Calculated properties

Calculations on LiCa₄Ni [C2/c, monoclinic] with r²SCAN+rVV10 (remark: the magnetic order is undecided) yield a magnetic moment of 0.02 μB/atom.

With r²SCAN+rVV10, we obtain for Ca2Ga3Ge [Pmm2] a magnetic moment of 0.00 μB/atom.

With HSEsol, we obtain for Cd₂₃Be₆GeSe₃₀ [P1, triclinic] a magnetic moment of 0.00 μB/atom.

Calculations on KLaGeS4 [P21] with r2SCAN yield a magnetic moment of 0.00 μB/atom.

With HSEsol, we obtain for Ba₁₆Ti₇GeSe₃₂ [Cm, monoclinic] a magnetic moment of 0.00 μB/atom.

Calculations on MnGe2Se4 [C2/m] with r²SCAN+rVV10 yield a magnetic moment of 0.00 μB/atom.

Calculations on LiAg₂PS₄ [I4̄2m, tetragonal] with r2SCAN yield a magnetic moment of 0.00 μB/atom.

Calculations on Hf₄AlC₂ [Cmcm, orthorhombic] with r2SCAN yield a magnetic moment of 0.00 μB/atom.

With r2SCAN, we obtain for CaBi₄O₉ [P2/c, monoclinic] a magnetic moment of 0.00 μB/atom.

Calculations on Sr₂ZnMoO₆ [I4/m, tetragonal] with r²SCAN+rVV10 yield a magnetic moment of 0.00 μB/atom.

With HSE06, we obtain for rutile HfO2 [P42/mnm] a magnetic moment of 0.00 μB/atom.

Calculations on τ1-Fe₃Al₃Si₂ with r2SCAN yield a magnetic moment of 0.00 μB/atom.

Calculations on Ta₃O₂ [Aem2, orthorhombic] with r2SCAN yield a magnetic moment of 0.00 μB/atom.

With r2SCAN, we obtain for YAu₂Al₃ [C2/m, monoclinic] a magnetic moment of 0.00 μB/atom.

Calculations on Ti16OsC8As7 [P-6m2] with r2SCAN yield a magnetic moment of 0.00 μB/atom.

With r²SCAN+U, we obtain for YCu₂O₄ [C2/c, monoclinic] a magnetic moment of 0.00 μB/atom.

With r2SCAN, we obtain for Sr₃CdS₄ [P4̄3m, cubic] a magnetic moment of 0.00 μB/atom.

Calculations on NdAg₃Te₃ [R3̄, rhombohedral] with r²SCAN+rVV10 (remark: 4f moments left out) yield a magnetic moment of 0.00 μB/atom.

With r²SCAN+rVV10, we obtain for GaSe₂ [C2/m, monoclinic] a magnetic moment of 0.00 μB/atom.

With r2SCAN, we obtain for Sr₁₇Cu₁₈AuP₁₈ [C2, monoclinic] a magnetic moment of 0.00 μB/atom.

With r2SCAN, we obtain for Co2VSe3 [P21/m] (remark: the magnetic order is undecided) a magnetic moment of 0.00 μB/atom.

With r²SCAN+rVV10, we obtain for ordered Mg₀.₇₅Cd₀.₂₅Se [C2/m, monoclinic] a magnetic moment of 0.00 μB/atom.

With rev-vdW-DF2, we obtain for BiAs [R3m, rhombohedral] a magnetic moment of 0.00 μB/atom.

Calculations on NbPd₄Pt₄ [I4/mmm, tetragonal] with MS2 yield a magnetic moment of 0.00 μB/atom.

With r2SCAN, we obtain for Pd6Ag3Sb [C2/m] a magnetic moment of 0.00 μB/atom.

With rev-vdW-DF2, we obtain for CsAuZn2 [R3m] a magnetic moment of 0.00 μB/atom.

With r²SCAN+rVV10, we obtain for Nb₂C [P3̄m1, trigonal] a magnetic moment of 0.00 μB/atom.

With r2SCAN, we obtain for NdPd₂Ge [Pnma, orthorhombic] (remark: 4f moments left out) a magnetic moment of 0.00 μB/atom.

Calculations on Cd8Sn4Ge3SiP16 [I-4] with r²SCANh yield a magnetic moment of 0.00 μB/atom.

Calculations on MgWN2 [P63/mmc] with r2SCAN yield a magnetic moment of 0.00 μB/atom.

With r2SCAN, we obtain for SrIrO₃ [Cmcm, orthorhombic] a magnetic moment of 0.00 μB/atom.

Calculations on Ba₈SrAu₄ZrO₁₆ [P1, triclinic] with r2SCAN yield a magnetic moment of 0.00 μB/atom.